Simulation summary

Task: estimate the HSE result for LaMnAl₆ (space group No. 123) (spins alternating (110) planes).
Answer: calculated bandgap energy 0.00 eV

Task: estimate the MGGAC result for PbSn2HgS4 (space group Cmmm).
Answer: calculated bandgap energy 0.00 eV

Task: estimate the HSE result for stannite Cu₂HgSiTe₄ (space group No. 121).
Answer: calculated bandgap energy 0.87 eV

Q: What does revTPSS give for Nb₄CN₃ (space group No. 65)?
A: The calculated bandgap energy is 0.00 eV.